First-principles data

| Formula | Case | Method | Remark | Result |
|---|---|---|---|---|
| H-covered Ge(110) with one adatom bound to each topmost Ge | etch step (*Ge)(*GeH)2GeH + HF(g) → (*GeH)2GeHF + *GeH (HF breaking the Ge-Ge back bond), in-plane cell area of 1.36 nm² | HSE06-D3(BJ)//r2SCAN+rVV10 | not checked against measurements | E$_{ads}$ of the reactant (negative if bound) -0.13 eV; ΔE$_{rxn}$ from isolated reactants to product 0.39 eV |
| Cl/Si(001)-(2×1), Cl-covered everywhere but the reaction site | reaction GeH3C4H9(g) → GeH2C4H9* + H* (dissociative adsorption) at the two atoms of one dimer (bare Si and bare Si), surface supercell of 2.36 nm² | r2SCAN+rVV10 | not checked against measurements | reactant adsorption energy (negative if bound) -1.07 eV; energy of reaction, from isolated reactants to product -2.43 eV; E$_{rxn}$ at the most stable site found (product vs. separated reactants) -2.83 eV |
| amorphous Si2N2O with 1.7 NH2, 3.4 OH and 3.4 NH per nm² | reaction NH2* + aniline → NHPh* + NH3 (surface group's replacement), simulation cell of area 1.18 nm² | rev-vdW-DF2//r2SCAN+rVV10 | not checked against measurements; one patch of a glass that a learned potential made | E$_{ads}$ before reaction (negative = bound) -0.78 eV; net energy change from isolated reactants to isolated products at the most favorable site examined -0.28 eV |
| α-cristobalite SiO$_{2}$(101) with 4.9 single Si-OH groups per nm² | reaction O-Hf(C5H5)(NMe2)2* + MeOH → O-Hf(C5H5)(NMe2)(OMe)* + HNMe2 (co-reactant's ligand exchange; following O-H* + HfCp(NMe2)3 → O-Hf(C5H5)(NMe2)2* + HNMe2; the grafted Hf is bonded to one O of the surface), surface supercell of 1.63 nm² | RPBE//r2SCAN+rVV10 | not checked against measurements | reactant adsorption energy (negative if bound) -0.26 eV; reaction energy from separated reactants to separated products -0.84 eV; reaction energy for the lowest-energy site found, between separated reactants and separated products -1.02 eV; pre-desorption reaction energy, from separated reactants to adsorbed products 0.08 eV; desorption energy of the gas-phase product -0.92 eV |
| Si$_{0.25}$Ge$_{0.75}$(001) 2×1 surface with spectator H adatoms away from the reaction site | reaction Si2H6(g) → SiH3* + SiH3* (dissociative adsorption) at the two atoms of one dimer (bare Si and bare Si), surface supercell of 2.51 nm² | RPBE//r2SCAN+rVV10 | not checked against measurements; one random arrangement of the alloy | reactant adsorption energy (negative if bound) 0.15 eV; energy of reaction, from isolated reactants to product -1.84 eV |
| InP(001) 2×2 surface under H coverage | reaction Mg(C5H5)2(g) + H* → MgC5H5* + C5H6(g) (exchange with a surface group; the molecule's C atom bonds to the surface group's H atom, and the rest of the molecule stays on the surface) at a surface P atom, dimers with one H each, 1.39 nm² simulation cell | r2SCAN+rVV10 | not checked against measurements | reactant adsorption energy (negative if bound) -0.91 eV; reaction energy from separated reactants to separated products 0.15 eV; pre-desorption reaction energy, from separated reactants to adsorbed products -0.36 eV; desorption energy of the gas-phase product 0.51 eV |
| bilayer-stepped 4H-SiC(0001), otherwise H-saturated | reaction SiCl3CH3(g) → SiCl2CH3* + Cl* (dissociative adsorption) at two neighbouring atoms of a step's edge (bare C and bare C), surface supercell of 2.62 nm² | r2SCAN+rVV10 | not checked against measurements | reactant adsorption energy (negative if bound) -0.40 eV; energy of reaction, from isolated reactants to product -0.97 eV |
| AlN(10-10), with one NH2 on each top Al and one H on each top N | reaction N-H* + AlCl3 → N-AlCl2* + HCl (first ligand exchange), 0.93 nm² cell | HSE06-D3(BJ)//r2SCAN+rVV10 | not checked against measurements | reactant adsorption energy (negative if bound) -2.68 eV; reaction energy from separated reactants to separated products -1.19 eV; reaction energy for the lowest-energy site found, between separated reactants and separated products -1.82 eV; pre-desorption reaction energy, from separated reactants to adsorbed products -2.47 eV; desorption energy of the gas-phase product 1.27 eV |
| clean a-InGaZnO$_{4}$ | etch step *In + *OH + HCl(g) → *In-Cl + H2O(g) (HCl turning OH into H2O, with its Cl going to In; once the site has reacted with 1 HCl), cell area 1.16 nm² | r2SCAN+rVV10 | not checked against measurements; one patch of a glass that a learned potential made; the reference surface relaxed to a lower form | reactant adsorption energy before reaction (negative means binding) -0.69 eV |
| HfF4(100) with one added HfF4 unit | ligand transfer F* + HCl → Cl* + HF, which hands Cl to the added Hf atom (originally bonded to 6 F), 1.52 nm² cell | RPBE//r2SCAN+rVV10 | not checked against measurements | reactant adsorption energy before reaction (negative means binding) -0.09 eV; reaction energy from the separated reactants to the separated products 0.35 eV; energy of the adsorbed product state with respect to the separated reactants 0.21 eV; desorption energy of the volatile product 0.14 eV |
| amorphous Ta2O5 with 4.7 OH per nm² | reaction O-H* + HfCp(NMe2)3 → O-Hf(C5H5)(NMe2)2* + HNMe2 (first ligand exchange), 1.27 nm² cell | RPBE//r2SCAN+rVV10 | not checked against measurements; one patch of a glass that a learned potential made | E$_{ads}$ before reaction (negative = bound) 0.20 eV; reaction energy from separated reactants to separated products -1.12 eV; net energy change from isolated reactants to isolated products at the most favorable site examined -0.41 eV; pre-desorption reaction energy E$_{rxn}$ (vs. separated reactants) -0.72 eV; E$_{des}$ of the gas-phase product -0.40 eV |
| bare Ru(0001) surface | reaction Pt(MeCp)Me3 → Pt(MeCp)Me2* + Me* (dissociative adsorption), surface supercell of 1.01 nm² | rev-vdW-DF2//r2SCAN+rVV10 | not checked against measurements | reactant adsorption energy (negative if bound) -0.90 eV; E$_{rxn}$ at the most stable site found (product vs. separated reactants) -3.08 eV |